[LAK on r2SCAN geometries] amorphous oxide with a metal composition of In:Ga:Zn = 4:2:3, O atom (bonded to 4 In; 3.86 Å from the defect) at an O vacancy (charge +2; the missing O was bonded to 2 In and 1 Zn; nearest metals Zn at 2.0 Å, In at 2.4 Å, In at 2.6 Å, In at 3.1 Å and Zn at 3.1 Å) (remark: such values missed their lab check; a learned potential made the glass): C_Q(¹⁷O) = -2.49 MHz
[DFT-LDA] wurtzite AlN doped with 8.33% Y on the cation sites, with the dopants aligned in continuous columns along the c axis, Al44Y4N48 periodic cell, no epitaxial constraint, relaxed lattice: static dielectric constant perpendicular to c at fixed strain = 8.87, ε∥(0) for E ∥ c at fixed strain = 10.32
[ωB97M-V//PBE0-D3(BJ)] gas-phase reaction Ir(OAc)3 → Ir(OAc)2 + OAc (remark: not checked against measurements): enthalpy of bond dissociation at 298 K = 329.3 kJ/mol, Gibbs free energy of reaction at 298 K and 1 bar = 269 kJ/mol, Gibbs free energy of reaction at 500 K and 1 bar = 228 kJ/mol, Gibbs free energy of reaction at 700 K and 1 bar = 188 kJ/mol
[r2SCAN with HSE06 band edges] alpha-quartz SiO2 (space group P3221), interstitial B (remark: a lower state may be missing; a further charge may be stable): highest thermodynamically stable charge state = 3 e, lowest stable charge state = -2 e